{"formula": "monoclinic CuSeO4(001) slab", "sg": "P2_1/m", "case": "terminated by O (out of SeO), with Se (out of SeO) and 2 O beneath", "xc": "r²SCAN", "Cu magnetic moment (topmost sites, within atomic spheres) [Bohr magnetons]": 0.67}
{"formula": "orthorhombic Fe2B(111) slab", "sg": "Fddd", "case": "Fe-terminated, with 2 Fe beneath", "xc": "r²SCAN", "Fe magnetic moment (topmost sites, within atomic spheres) [Bohr magnetons]": 2.79}